DFT results

amorphous In-Ga-Zn oxide (In:Ga:Zn = 4:2:3), In atom (bonded to 5 O; 3.58 Å from the defect) at an O vacancy (charge +2; the missing O was bonded to 1 Ga and 2 Zn; nearest metals Zn at 2.0 Å, Ga at 2.1 Å, Zn at 2.3 Å, In at 3.5 Å and Ga at 3.6 Å) / r2SCAN meta-GGA (remark: not checked against measurements; a learned potential made the glass; without the cell's charged background, about 0.2 eV higher per unit of positive charge; with the core hole its sign may differ) / initial-state indium 1s core-electron binding energy minus its mean value in the film without defects -0.01 eV / In 1s binding energy shift in the initial-state approximation, relative to the same atom without the defect 0.17 eV
the reaction MoO2I2* → MoO2I* + I* on Mo(110) precovered with 8.9 C per nm², 1.12 nm² cell / rev-vdW-DF2 (remark: the layer has a lower arrangement that the search missed; the surface itself rearranges; the layer rearranges into a higher form than its reference, and a lower one may exist; may include a further rebuilding of the surface) / Mo–I distance in the transition state, breaking bond 3.68 Å / magnitude of the imaginary frequency at the transition state in the rigid-slab approximation 30 cm^-1 / q_Bader(ads) at the TS -1.87 e / zero-point energy correction to the forward activation energy 0.00 eV